Computed values

Formula  Space group  Case  Method  Remark  Result
BaH$_2$(011)/CdTe(110)  -  -  r2SCAN+rVV10 with HSE06 band edges  -  hole barrier from the film into the substrate -1.46 eV; electron barrier from the substrate into the film 1.13 eV
BiOI(001)/BaTe$_3$(001)  -  -  r2SCAN+rVV10 with HSE06 band edges  -  hole barrier from the film into the substrate -0.754 eV; electron barrier from the substrate into the film -0.126 eV
CaMgC$_2$O$_6$(10$\bar{1}$4)/Te$_2$O$_5$(100)  -  -  r2SCAN+rVV10 with HSE06 band edges  -  hole barrier from the film into the substrate -0.158 eV; electron barrier from the substrate into the film 3.71 eV
hexagonal GaN(10$\bar{1}$0)/MgSb$_2$O$_6$(001)  -  -  r2SCAN+rVV10 with HSE06 band edges  -  hole barrier from the film into the substrate 1.03 eV; electron barrier from the substrate into the film 0.960 eV
LiTaO$_3$(11$\bar{2}$0)/Ba$_3$W$_2$O$_9$(11$\bar{2}$0)  -  -  r2SCAN+rVV10 with HSE06 band edges  -  hole barrier from the film into the substrate -1.42 eV; electron barrier from the substrate into the film -1.10 eV
film of KF(100) on KBrO$_3$(11$\bar{2}$0)  -  -  r2SCAN+rVV10  -  interfacial work of separation 0.288 J/m2; shortest interatomic distance across the interface 2.60 Å; dipole potential step across the interface -1.14 eV
D023 HfAl$_3$  -  -  r²SCAN  -  energy released on reaction with solid magnesium 0.00 eV per Mg atom; first-step mass gain due to Mg uptake 0.0 %
Li(100)/CaO(100) interface  -  -  r2SCAN+rVV10 with HSE06 band edges  this method failed a lab check: a barrier's change between two metals on one substrate  Φ$_{Bn}$ 0.885 eV; Φ$_{Bp}$ 4.43 eV
WS$_2$/PtSSe van der Waals heterostructure  -  -  r2SCAN+rVV10 with HSE06 band edges  this method failed a lab check: barrier for holes  hole barrier from the bottom layer into the top layer -0.159 eV
film of TiN(100) on BaSb$_2$O$_6$(11$\bar{2}$0)  -  -  r2SCAN+rVV10  this method failed a lab check: work of separation  interfacial work of separation 2.30 J/m2
TaNi$_2$(001)/CaO(100) interface  -  -  r2SCAN+rVV10 with HSE06 band edges  this method failed a lab check: a barrier's change between two metals on one substrate  Φ$_{Bn}$ 1.68 eV; Φ$_{Bp}$ 3.63 eV
film of hexagonal NbN(10$\bar{1}$0) on ZnTe(110)  -  -  r2SCAN+rVV10  -  shortest interatomic distance across the interface 2.04 Å; dipole potential step across the interface 0.426 eV
film of NiSb(10$\bar{1}$1) on NaCl(100), coincidence cell 2  -  -  r2SCAN+rVV10  -  shortest interatomic distance across the interface 2.35 Å; dipole potential step across the interface 1.30 eV
film of ZrN(100) on tetragonal MoO$_2$(001), coincidence cell 3  -  -  r2SCAN+rVV10  -  interfacial work of separation 2.15 J/m2; shortest interatomic distance across the interface 1.98 Å; Φ(film) − Φ(substrate) -2.11 eV
Ir$_2$Si  No. 189  -  r²SCAN  -  average volume per atom 14 Å³ per atom
ScTi$_3$V$_4$W$_4$B$_8$C$_4$  No. 38  -  PBEsol  -  crystal density 8.73 g cm⁻³; energy above the convex hull of competing phases 27 meV atom⁻¹; DOS(E$_F$) 0.47 per eV per atom
film of Ge(100) on Ba$_2$MgWO$_6$(100)  -  -  r2SCAN+rVV10  -  interfacial work of separation 1.33 J/m2; shortest interatomic distance across the interface 1.85 Å; dipole potential step across the interface 3.02 eV
La$_2$O$_2$Br  No. 139  -  r2SCAN+rVV10  -  G 24 GPa; tensile modulus 64 GPa
tetragonal HfO$_2$(001)/SrTiO$_3$(100)  -  -  r2SCAN+rVV10 with HSE06 band edges  -  hole barrier from the film into the substrate -1.01 eV; electron barrier from the substrate into the film 1.96 eV
Sr3Cu2Al2O5S2  I4/mmm  -  r²SCAN  -  crystal density 5.11 g cm⁻³; energy above the convex hull of competing phases 51 meV atom⁻¹; crystal binding energy relative to isolated atoms 5.37 eV per atom
film of Ti$_2$AlN(0001) on 4H SiC(0001)B, coincidence cell 3  -  -  r2SCAN+rVV10  -  shortest interatomic distance across the interface 2.27 Å; dipole potential step across the interface -0.238 eV
YPO$_4$(110)/HfSiO$_4$(110), coincidence cell 2  -  -  r2SCAN+rVV10 with HSE06 band edges  -  hole barrier from the film into the substrate -0.192 eV; electron barrier from the substrate into the film 0.388 eV
Ca$_4$Pb$_3$Sn  No. 123  partner: GaN(10-10)  r2SCAN+rVV10  -  W$_{adh}$ with GaN(10$\bar{1}$0) (DFT, r²SCAN+rVV10) 2.02 J/m2
NaMgF$_3$(010)/ferroelectric orthorhombic ZrO$_2$(210)  -  -  r2SCAN+rVV10 with HSE06 band edges  -  hole barrier from the film into the substrate -2.63 eV; electron barrier from the substrate into the film 1.48 eV